Calculated properties

Within r2SCAN on HSE06 geometries, Nb on Zr's site next to a vacancy of O in monoclinic ZrO2 in P21/c (charge +2, spin 1/2, on the O site with 3 Zr at a mean 2.09 Å, about C1 symmetry, nucleus: Zr with 7 O at 2.05 to 2.28 Å, 3.4 Å from the atom with the most spin) (remark: hardly checked against measurements for such a metal; the isotropic part is numerically unsure by about 3 MHz; the isotropic part lacks core polarization; in a test radical the isotropic part was over 25% off the all-electron value) is found to have a ⁹¹Zr Fermi contact term A_iso of -12.1 MHz.

The Co_Hf defect in ordered Hf₀.₅Zr₀.₅O₂ in Pc, no. 7 (polar orthorhombic phase, Hf and Zr in alternate (001) planes, charge -2, spin 3/2, about C1 symmetry, nucleus: Zr with 7 O at 1.98 to 2.29 Å, 3.6 Å from the atom with the most spin) was studied in r2SCAN on HSE06 geometries (remark: hardly checked against measurements for such a metal; the isotropic part is numerically unsure by about 3 MHz; the isotropic part lacks core polarization; in a test radical the isotropic part was over 25% off the all-electron value), where its ⁹¹Zr Fermi contact term A_iso equals -0.58 MHz.